Calculated properties

pristine MgO(100), surface O atom (bonded to 5 Mg, and to W of the adsorbate; 0.3 Å above the adsorbate-free surface's top heavy atom) beside the adsorbed product of the step WF6 → WF5* + F*, coverage 0.71 per nm² by r2SCAN on r2SCAN+rVV10 geometries (remark: the product may have lower forms) → Bader effective charge of oxygen in the ground state -1.52 e, net Bader charge of the core-ionized oxygen atom, core-hole charge included -0.90 e
rhombohedral bismuth triselenide [R-3m, #166], tin at the bismuth position by DD-RSH-CAM (remark: a further charge may be stable; this method missed its lab check) → most positive thermodynamically stable charge state 1 e, lowest stable defect charge state -1 e
the gas-phase oxidative addition RhH(PF3)3 + SiH2Cl2 → RhH(SiH2Cl)Cl(PF3)3 by ωB97X-D3(BJ) (remark: the path may end in a higher isomer of the product) → net atomic charge of Rh in the product from Hirshfeld population analysis 0.06 e
gaseous NbPhCl4, name: tetrachloro(phenyl)niobium by G0W0@ωB97X-D3(BJ)//ωB97X-D3(BJ) (remark: not checked against measurements) → binding energy of occupied level 1, counted from the highest, with levels of like energy grouped 9.4 eV, binding energy of occupied level 2, counted from the highest, with levels of like energy grouped 9.6 eV, binding energy of occupied level 3, counted from the highest, with levels of like energy grouped 10.5 eV, binding energy of occupied level 4, counted from the highest, with levels of like energy grouped 11.2 eV, binding energy of occupied level 5, counted from the highest, with levels of like energy grouped 11.5 eV, binding energy of occupied level 6, counted from the highest, with levels of like energy grouped 11.8 eV
α-quartz SiO2(0001) with 9.7 geminal silanols per nm², ordered monolayer of the aminosilane C10H16F9NSi (O-H* + R-SiMe2(NMe2) → O-SiMe2R* + HNMe2, R = 1H,1H,2H,2H-perfluorohexyl) by rev-vdW-DF2 (remark: not checked against measurements; a small difference, which magnifies errors) → reaction energy per additional molecule as coverage goes from 1.95 to 2.44 nm⁻² (negative if favourable) -0.7 eV, reaction energy per additional molecule as coverage goes from 2.44 to 3.25 nm⁻² (negative if favourable) 1.5 eV
diffusion of the interstitial O along the coincidence interface of NiAl(110) with Ru(0001), matched at 8:15 surface cells, rotated by 30°, Ru strained by -0.2% and -2.2% by DFT-PBEsol (remark: the same calculation in r2SCAN missed its lab check; an idealized interface) → migration barrier along [001] 0.72 eV, migration barrier along [1-10] 0.58 eV, lowest-direction migration energy relative to bulk 0.43 eV, migration barrier in the easiest direction minus the bulk's, plus the segregation energy -0.25 eV
hydroxylated hexagonal La2O3(0001), with 10.0 OH per nm², reacted HCOOH (split into CHO2 (on La) and H (on O)), coverage 0.83 per nm² by r2SCAN on r2SCAN+rVV10 geometries (remark: one of several forms of this termination; the surface is metastable, as it has a lower form; other products may be lower) → change in the vacuum energy level from the adsorbate-free to the adsorbate-covered surface 1.05 eV
wurtzite zinc(II) oxide, strontium at the zinc position, neutral, 1e20 defects/cm³ by r2SCAN + T-matrix and Boltzmann transport (remark: this method missed its lab check; the longest shear waves are probably too slow) → average phonon-defect scattering rate at 0.5 THz 0.13 ns⁻¹, average phonon-defect scattering rate at 1 THz 2.5 ns⁻¹
MgZnSe2 [P-4m2, #115], gold at the zinc position, an ordered alloy by r2SCAN+rVV10 with HSE06 band edges (remark: spin-orbit coupling matters here, and is left out; less sure for a partly filled d or f shell; the host's gap may be too narrow; this method missed its lab check) → (+1/0) CTL above the VBM 0.43 eV, (+1/0) CTL below the CBM 2.51 eV, (0/−1) CTL above the VBM 1.12 eV, (0/−1) CTL below the CBM 1.82 eV
monoclinic zirconium oxide, lanthanum at the zirconium position adjacent to a hydrogen interstitial, in its lowest form at each charge by DD-r2SCAN (remark: not checked against measurements) → lowest of the three principal elastic dipole components, charge -2, Fermi level pinned to the VBM (positive = lattice dilation) 15.4 eV, second-largest principal value of the elastic dipole tensor Pij at q = -2 with the Fermi level at the valence band edge (positive sign for expansion) 18.0 eV, maximum eigenvalue of the elastic dipole tensor Pij for q = -2 and EF = E_VBM (positive = expansive) 26.9 eV
one additional C atom incorporated in an amorphous Al60Ti40 matrix, mean over cells, without zero-point energy by PBEsol on rescaled r2SCAN geometries (remark: not checked against measurements; a learned potential made the glass) → dissolution energy at the most stable site, per atom, with diamond as reference -1.12 eV
substitutional Ni on the W site with an adjacent H adatom in freestanding single-layer 2H-WSe2 by DFT-HSE06 (remark: such sites, shapes and spins missed their lab check) → atomic charge of Ni by Bader partitioning, total charge -2 0.39 e, d_min(H–Se) in charge state -2 1.49 Å, vertical height of H above the outermost atomic layer of the monolayer, charge state -2 1.16 Å, atomic charge of H by Bader partitioning, total charge -2 -0.13 e